DFT results

Calculations on the reaction C-H* + RuO4 → C-(RuO4·H)* at a full inhibitor layer of (dimethylamino)dimethyl(octyl)silane (bound by SiMe2(nOct)(NMe2) + H* → SiC10H23* + C2H7N; 0.7 per nm²) on amorphous SiO2 with a methylated surface, used as a model of SiOCH, having 2.8 Si-CH3 and 1.4 OH per square nanometer (lateral cell area: 1.45 nm²) with optB88-vdW//r2SCAN+rVV10 (remark: not checked against measurements; one patch of a glass that a learned potential made; the slab may have a lower form) yield a reaction energy (from the separated reactants to the adsorbed products) of -0.81 eV.
With ωB97M-V//r2SCAN+rVV10, we obtain for ethanethiol adsorbed on amorphous Al2O3 with 7.2 OH/nm² (lateral cell area: 1.11 nm²) (remark: not checked against measurements; one patch of a glass that a learned potential made; the slab has a lower form) a molecular adsorption energy (negative if bound) of -0.86 eV.